DFT results

HISS gives interstitial O near the interface of amorphous Al2O3 on amorphous InGaZnO4 (4.1 Å into the amorphous InGaZnO4 from interface 2, bonded to 1 Ga + 1 O + 1 Zn at charge 0, bonded to 1 Al + 2 In + 1 Zn at charge -2) (remark: one site in one model; shallow levels aren't counted; includes a wider rearrangement of the stack; its depth differs with its charge) a lowest-formation-energy charge state with the Fermi level at the valence band edge of amorphous InGaZnO₄ of 0.00 e and a charge state of lowest formation energy at the conduction band minimum of amorphous InGaZnO₄ of -2 e.